Crystal	Case	Theory	Remark	Result
β-Si3N4(0001) with 6.0 NH2 and 6.0 NH per nm²	band of the Si-N stretch of NH2 bonded to Mo and Si (one mode per cell) at the reacting site after the step Mo(CO)6 → Mo(CO)5* + CO, 1.5 nm² cell	r2SCAN+rVV10	not checked against measurements; the product may have lower forms	infrared intensity (per cell, field normal to the surface) 60 km/mol
α-quartz SiO2(0001) with 9.7 geminal silanols per nm²	band of the Si-O stretch of OH bonded to Si (mixed with the motion of the slab's own bonds; the higher in wavenumber of 2 such; one mode per cell) at the reacting site after the step O-H* + SiMe3(NMe2) → O-SiMe3* + HNMe2, 1.4 nm² cell	GGA-PBEsol	not checked against measurements; the product may have lower forms	infrared intensity (per cell, field normal to the surface) 16 km/mol
Si (001) (2×1 phase, H-capped elsewhere)	band of the Ge-H stretch of GeH bonded to Ge and two Si (one mode per cell) at the reacting site after the step SnH4(g) → SnH3* + H* (at the two atoms of one dimer (bare Ge and bare Ge)), A_cell = 2.4 nm²	r2SCAN+rVV10	not checked against measurements; the product may have lower forms	infrared intensity (per cell, field normal to the surface) 22 km/mol
a-InGaZnO4 with 6.9 surface OH sites per nm²	band of the Al-O stretch of O bonded to Al, Ga and In (mixed with the In-O stretch of O bonded to Al, Ga and In; one mode per cell) at the reacting site before the step O-AlMe(OiPr)* + H2O → O-Al(OH)(OiPr)* + CH4 (earlier: AlMe2(OiPr) monomer binds at O-H and loses Me as CH4), A_cell = 1.2 nm²	GGA-PBEsol	not checked against measurements; one small patch, and a learned potential made the glass; rough, from few k-points	infrared intensity (per cell, summed over both in-plane directions) 790 km/mol